First-principles data

- ordered Mg0.25Cd0.75Se (P-43m, No. 215): HSE06 computed E_g 2.04 eV